Calculated properties

aluminum nitride, (Ti$_{\mathrm{Al}}$–Zn$_{\mathrm{Al}}$) defect complex, charge -1, spin 1/2, about Cs symmetry, nucleus: N with 3 Al at 1.87 Å and 1 Ti at 2.10 Å, 2.1 Å from the atom with the most spin by r²SCAN on HSE06 geometries -> C$_{Q}$(¹⁴N) 0.25 MHz, net spin within the atom's Voronoi cell 0.031 electrons
gallium nitride, (Ca$_{\mathrm{Ga}}$–Ge$_{\mathrm{Ga}}$) defect complex, charge +1, spin 1/2, about C1 symmetry, nucleus: N with 3 Ga at 1.96 to 1.98 Å and 1 Ca at 2.25 Å, with the most spin by r²SCAN on HSE06 geometries -> C$_{Q}$(¹⁴N) 2.76 MHz, net spin within the atom's Voronoi cell 0.642 electrons
h-boron nitride (P6$_{3}$/mmc, #194), (Be$_{\mathrm{B}}$–Be$_{\mathrm{B}}$) defect complex, at the measured lattice, charge 0, spin 1, about C1 symmetry, nucleus: N with 2 B at 1.46 to 1.47 Å and 1 Be at 1.65 Å, 2.71 Å from the atom with the most spin by r²SCAN on HSE06 geometries -> C$_{Q}$(¹⁴N) 3.86 MHz, net spin within the atom's Voronoi cell 0.511 electrons